First-principles data

| Formula | Case | Functional | Electronic dielectric constant with a scissor shift to the HSE06 band gap | Static dielectric constant ε0 with a scissor correction to the HSE06 gap |
|---|---|---|---|---|
| wurtzite BeTe | carriers: holes | PBEsol, with the gap widened to HSE06's | 6.8 | 7.9 |